Computed values

- monoclinic Ir2Sn3(110) surface (C2/c), 10.3 Å slab: DFT-HSE06 E_vac − E_F 4.49 eV
- tetragonal LaAgGa2Al(100) surface (I-4m2), 4.3 Å slab: DFT-PBEsol E_vac − E_F 3.93 eV
- IrIn2O6 (P42/mnm), (001) surface, 19.7 Å film: DFT-PBEsol (remark: doubtful) E_vac − E_F 5.09 eV
- trigonal ordered Zr0.75Ti0.25As(11-20) surface (P3m1), 5.6 Å slab: DFT-HSE06 E_vac − E_F 4.07 eV
- tetragonal SrCo2N2(100) surface (I4/mcm), 9.0 Å slab: r2SCAN+rVV10 E_vac − E_F 3.45 eV
- Ti3Sn (Cmcm), (110) surface, 15.0 Å film: r2SCAN+D3(BJ)+SOC E_vac − E_F 4.56 eV
- La3In2 (Immm), (010) surface, 11.1 Å film: DFT-PBEsol E_vac − E_F 4.04 eV
- tetragonal NbW3Mo2(101) surface (P4/mmm), 12.0 Å slab: r2SCAN+SOC E_vac − E_F 4.02 eV